{"compound": "GaAl2As2P", "space_group": "Cm", "method": "PBE", "average distance between P and its 4 nearest neighbours [Å]": 2.400, "average distance between As and its 4 nearest neighbours [Å]": 2.475}
{"compound": "Ca₂Be₄As₃P", "space_group": "#8", "method": "PBE", "average distance between P and its 4 nearest neighbours [Å]": 2.260, "average distance between As and its 4 nearest neighbours [Å]": 2.327}
{"compound": "Ga₅P₂NAs₂", "space_group": "#6", "method": "PBE", "average distance between P and its 4 nearest neighbours [Å]": 2.392, "average distance between N and its 4 nearest neighbours [Å]": 2.132}